crystal  symmetry  functional  remark  mixing enthalpy with respect to I4/mmm Pb3SSe2 and I4/mmm Pb3STe2 [meV per atom]
Pb3STeSe  Cmcm, No. 63  DFT (r2SCAN)  doubtful: the cell and its end members may not have kept one structure  15.08